Calculated properties

Within PET-OMat-S (machine-learned potential), Ag$_2$CuZn$_3$ (space group Cmmm) is found to have a volume of 15.1 Å³/atom.